{"compound": "KCeSiS4", "space_group": "P21, no. 4", "method": "r²SCAN+rVV10", "b-axis electron effective mass [mₑ]": 19}
{"compound": "C2H5Cu2N5O5S", "space_group": "P21/c, no. 14", "method": "r²SCAN+rVV10", "electron mass 12° off the a-axis [mₑ]": 9.3, "b-axis electron effective mass [mₑ]": 12, "electron effective mass at 12° from c* [mₑ]": 46}
{"compound": "Mg2GaNbN4", "space_group": "Pmn21, no. 31", "method": "r²SCAN", "electron effective mass m_e* along the a direction [mₑ]": 0.76, "electron mass parallel to the c-axis [mₑ]": 1.4, "b-axis electron effective mass [mₑ]": 2.3}
{"compound": "KIrCl4", "space_group": "C2/c, no. 15", "method": "r²SCAN+rVV10", "b-axis electron effective mass [mₑ]": 3.1, "electron mass 7° off the a-axis [mₑ]": 3.6, "electron effective mass at 7° from c* [mₑ]": 8.4}
{"compound": "Ca4Al6WO16", "space_group": "I-4, no. 82", "method": "r²SCAN", "electron mass m* in the basal (ab) plane [mₑ]": 0.56, "electron mass parallel to the c-axis [mₑ]": 0.55}
{"compound": "CsTmCoS3", "space_group": "Cmcm, no. 63", "method": "r²SCAN+rVV10", "electron mass parallel to the c-axis [mₑ]": 1.8, "electron effective mass m_e* along the a direction [mₑ]": 3.2}
{"compound": "BiSnF5", "space_group": "C2/c, no. 15", "method": "r²SCAN", "electron mass parallel to the c-axis [mₑ]": 0.42, "b-axis electron effective mass [mₑ]": 0.57, "m_e* (⊥ bc) [mₑ]": 19}
{"compound": "Cs2SnI5Br", "space_group": "I4mm, no. 107", "method": "r²SCAN+rVV10", "electron mass m* in the basal (ab) plane [mₑ]": 0.24, "electron mass parallel to the c-axis [mₑ]": 0.27}
{"compound": "YSbO4", "space_group": "P-1, no. 2", "method": "r²SCAN", "effective mass of conduction electrons along a direction inclined 2° to the reciprocal lattice vector a* [mₑ]": 0.49, "m_e* at 3° from the (010) plane normal [mₑ]": 0.56, "effective electron mass at 3° to the c direction [mₑ]": 0.66}
{"compound": "CsHgNpS3", "space_group": "Cmcm, no. 63", "method": "r²SCAN+rVV10", "electron mass parallel to the c-axis [mₑ]": 0.30, "electron effective mass m_e* along the a direction [mₑ]": 0.33, "b-axis electron effective mass [mₑ]": 0.64}
{"compound": "Cu(C4H4N2)(SCN)", "space_group": "P21, no. 4", "method": "r²SCAN+rVV10", "b-axis electron effective mass [mₑ]": 7.9, "electron mass 2° off the a-axis [mₑ]": 11}
{"compound": "C6H6N2O4S", "space_group": "P21, no. 4", "method": "r²SCAN+rVV10", "b-axis electron effective mass [mₑ]": 7.5, "electron effective mass at 12° from c* [mₑ]": 10, "electron mass 12° off the a-axis [mₑ]": 15}
{"compound": "CsAgHgSe2", "space_group": "Cmme", "method": "r²SCAN+rVV10", "b-axis electron effective mass [mₑ]": 0.18, "electron effective mass m_e* along the a direction [mₑ]": 0.35, "electron mass parallel to the c-axis [mₑ]": 0.39}
{"compound": "YF3", "space_group": "P63/mmc", "method": "r²SCAN", "electron mass m* in the basal (ab) plane [mₑ]": 3.5, "electron mass parallel to the c-axis [mₑ]": 2.6}
{"compound": "Gd3BiO4Cl4", "space_group": "Amm2, no. 38", "method": "r²SCAN", "electron effective mass m_e* along the a direction [mₑ]": 3.4, "b-axis electron effective mass [mₑ]": 3.9}
{"compound": "Rb3Nd2TbTe6", "space_group": "C2/m, no. 12", "method": "r²SCAN+rVV10", "b-axis electron effective mass [mₑ]": 0.43, "electron effective mass m_e* along the a direction [mₑ]": 0.43, "electron effective mass perpendicular to the ab plane [mₑ]": 0.72}
{"compound": "Ba(OH)Cl·4H2O", "space_group": "P-1, no. 2", "method": "r²SCAN+rVV10", "electron effective mass along an axis tilted 17 degrees from [101] [mₑ]": 0.49, "electron effective mass along an axis tilted 3 degrees from [10−1] [mₑ]": 0.51, "b-axis electron effective mass [mₑ]": 0.61}
{"compound": "Ag2ZnSnCl6", "space_group": "R3, no. 146", "method": "r²SCAN", "electron mass m* in the basal (ab) plane [mₑ]": 1.1, "electron mass parallel to the c-axis [mₑ]": 0.70}
{"compound": "PaMo2O8", "space_group": "Cm, no. 8", "method": "r²SCAN", "b-axis electron effective mass [mₑ]": 1.3, "electron effective mass along an axis tilted 4 degrees from [101] [mₑ]": 9.3, "electron effective mass along an axis tilted 22 degrees from [10−1] [mₑ]": 20}
{"compound": "rubidium tetrathiophosphate", "space_group": "Pnma, no. 62", "method": "r²SCAN+rVV10", "b-axis electron effective mass [mₑ]": 0.68, "electron effective mass m_e* along the a direction [mₑ]": 2.2, "electron mass parallel to the c-axis [mₑ]": 3.0}
{"compound": "Ca3SbAs", "space_group": "Pmmn", "method": "r²SCAN+rVV10", "electron effective mass m_e* along the a direction [mₑ]": 0.31, "electron mass parallel to the c-axis [mₑ]": 0.54, "b-axis electron effective mass [mₑ]": 0.99}
{"compound": "GdSbO2Br2", "space_group": "P4mm, no. 99", "method": "r²SCAN+rVV10", "electron mass m* in the basal (ab) plane [mₑ]": 0.26, "electron mass parallel to the c-axis [mₑ]": 0.48}
{"compound": "NaFeCl14", "space_group": "P1", "method": "r²SCAN+rVV10", "effective mass of electrons in the [1−1−1] direction [mₑ]": 4.6}
{"compound": "BaPu2F8", "space_group": "P-1, no. 2", "method": "r²SCAN", "electron effective mass m_e* along the a direction [mₑ]": 14}